First-principles data

Calculations on a two-dimensional structure of Hf4SSe6Te (No. 8) (1L) with HSE06+D3 yield a calculated lowest direct band-gap energy E_dir of 0.966 eV.
With HSE, we obtain for a (010)-oriented HgNaSe surface (No. 12) (10.7 Å thick film) a calculated lowest direct band-gap energy E_dir of 2.548 eV.
Calculations on a two-dimensional structure of Mo2S2SeTe (No. 8) (2 monolayers) with HSE06+D3 yield a calculated lowest direct band-gap energy E_dir of 1.356 eV.
Calculations on As2BK3 (No. 15) with LDA yield a calculated lowest direct band-gap energy E_dir of 1.554 eV.
Calculations on Ba2SeTe (Pmmn) with evGW0@r2SCAN yield a calculated lowest direct band-gap energy E_dir of 2.946 eV.
With HSE, we obtain for a (100)-oriented H4K2Pt surface (No. 136) (11.1 Å thick film) a calculated lowest direct band-gap energy E_dir of 4.151 eV.
With HSE06+D3, we obtain for a two-dimensional structure of IO2Ta (No. 63) (2 monolayers) a calculated lowest direct band-gap energy E_dir of 1.904 eV.
Calculations on a two-dimensional structure of Hf2PtSe4Te2 (No. 8) (1L) with HSE06+D3 yield a calculated lowest direct band-gap energy E_dir of 0.897 eV.
With HSE, we obtain for GeLi2RaSe4 (No. 121) a calculated lowest direct band-gap energy E_dir of 2.454 eV.
Calculations on HfS2 (No. 227) with LDA yield a calculated lowest direct band-gap energy E_dir of 0.501 eV.
Calculations on a two-dimensional structure of P2S6Ti (No. 146) (1L) with r2SCAN+D3(BJ) yield a calculated lowest direct band-gap energy E_dir of 1.641 eV.
With HSE, we obtain for a slab model of the (010) surface of AgInS3Ti (~8 Å thick, indexed on the ordered crystal's axes, outermost In replaced by Li) a calculated lowest direct band-gap energy E_dir of 0.779 eV.